Simulation summary

(100) Pt₃Al surface (Pm3̄m), a half layer of Pt termination above PtAl; r2SCAN meta-GGA; work function: 5.08 eV
Zr₃O₃N₂ (Cm), C-on-O substitution (C_{O}), site at 0.55 0 0.01, multiplicity 2, Wyckoff letter a; r²SCAN with HSE06 band edges (remark: further charges may be stable); transition level above valence band (+4/+3): 1.05 eV; transition level below conduction band (+4/+3): 2.82 eV; transition level above valence band (+3/+2): 1.14 eV; transition level below conduction band (+3/+2): 2.74 eV; transition level above valence band (+2/-2): 1.76 eV; transition level below conduction band (+2/-2): 2.12 eV
Al2GeS (I-42d), (110) surface, ending in Al2GeS over Al2GeS; r2SCAN meta-GGA; outer atoms move out from slab middle (Al): -0.48 Å; outer atoms move out from slab middle (S): -0.05 Å; outer atoms move out from slab middle (Ge): 0.47 Å
InGaZnO4 (P2/m), Al on Ga's site next to interstitial F, an ordered alloy; HSE06 hybrid DFT (remark: Al_Ga–F_i can rearrange into a lower defect; shallow levels aren't counted); highest stable charge: 2 e; lowest stable charge: -1 e
Ag₂InGaO₄ (P3̄m1), Ga vacancy (V_{Ga}); r²SCAN with HSE06 band edges (remark: further charges may be stable); unpaired electrons (charge +1): 0.00; unpaired electrons (charge -1): 0.00; unpaired electrons (charge -2): 1; unpaired electrons (charge -3): 0.00
(112̄0) AuSiP surface (R3m), AuSiP termination above AuSiP, from the bulk band edges; r2SCAN meta-GGA; electron affinity: 4.81 eV
(101) YNiGa surface (Pnma), Y termination above YNi; r2SCAN meta-GGA; outer atoms move out from slab middle (Y): -0.13 Å
SrBiO₃ (C2/c), H interstitial (Hᵢ), μ_i fixed by the host's decomposition phases; r²SCAN with HSE06 band edges (remark: further charges may be stable); formation energy with Fermi level in mid gap: 0.66 eV
CuMg₂GaSe₄ (I4̄2m), Cu antisite on the Mg site (Cu_{Mg}); HSE06 hybrid DFT (remark: further charges may be stable); transition level above valence band (0/-1): 0.65 eV; transition level below conduction band (0/-1): 1.56 eV
Sr2Sn (Pnma), B on Sn's site, in the growth that favours it most; r²SCAN with HSE06 band edges; formation energy with Fermi level at valence band top (charge +1): 2.73 eV; formation energy with Fermi level at valence band top (charge 0): 2.39 eV; formation energy with Fermi level at valence band top (charge -1): 2.89 eV
BaMg3(CO3)4 (R32), Ni on Mg's site; r²SCAN with HSE06 band edges (remark: further charges may be stable); unpaired electrons (charge 0): 2; unpaired electrons (charge -1): 1
MgHg2 (I4/mmm), (101) surface, ending in Hg over Mg; r2SCAN meta-GGA; surface energy: 0.60 J/m²